## Tl3Pm2HoSe6 (space group C2/m)
HSE06 results
remark: 4f levels left out
calculated band gap: 1.67 eV

## Sc3IrIn2Al3 (space group P-62m)
r2SCAN results
enthalpy of formation: -0.71 eV atom⁻¹

## stannite-type copper manganese tin sulfide
r2SCAN results
valence-band hole effective mass within the ab plane: 1.4 mₑ
effective hole mass along the crystallographic c axis: 1.2 mₑ

## Ti2GeC MAX phase (space group P63/mmc)
r2SCAN results
resistivity–mean free path product along the worst axis: 15.3 ×10⁻¹⁶ Ω m²